Simulation summary

Au3Ag2Cu7 (P-4m2), Mn substituting for Cu (site 2 of 4), 7.14% Mn
functional: PBEsol
lattice parameter a: 3.787 Å
unit-cell parameter c: 11.57 Å
average distance from the dopant site to its 12 nearest neighbors: 2.733 Å
ΔV/V (per-atom volumes): 0.876 %

RbO3Cl (R3m), substitutional Sr impurity at the Rb site (Sr_{Rb}), 25% Sr doping
functional: PBE
lattice parameter a: 5.779 Å
average distance from the dopant site to its 9 nearest neighbors: 2.910 Å

ZrTiInC (P-6m2), substitutional vanadium impurity at the Ti site, 25% V doping
functional: PBEsol
lattice parameter a: 3.211 Å
unit-cell parameter c: 14.39 Å
average distance from the dopant site to its 3 nearest neighbors: 2.081 Å
ΔV/V (per-atom volumes): -1.392 %

ZrPtS2Te2 (Pm)
functional: rev-vdW-DF2
lattice parameter a: 6.165 Å
cell length b: 3.775 Å
unit-cell parameter c: 6.170 Å
theoretical density: 7.005 g cm⁻³
nearest-neighbor distance averaged over all atoms: 2.564 Å
lattice angle β of the conventional cell: 90.52 °

TaW2HfSe8 (P-6m2), P substituting for Se (site 2 of 4), 4.17% P
functional: PBE+D3(BJ)
lattice parameter a: 3.385 Å
unit-cell parameter c: 25.41 Å
average distance from the dopant site to its 3 nearest neighbors: 2.529 Å
ΔV/V (per-atom volumes): -0.906 %

ordered VS1.5Se0.5 (P3m1)
functional: PBE+D3(BJ)
lattice parameter a: 3.180 Å
unit-cell parameter c: 11.78 Å

MnSbSe2I (C2/m), substitutional Sn impurity at the Sb site (Sn_{Sb}), 25% Sn doping
functional: r2SCAN
lattice parameter a: 13.48 Å
cell length b: 4.034 Å
unit-cell parameter c: 10.19 Å
average distance from the dopant site to its 5 nearest neighbors: 2.961 Å
ΔV/V (per-atom volumes): -0.819 %

2H-AlP
functional: PBE
lattice parameter a: 3.886 Å
unit-cell parameter c: 6.379 Å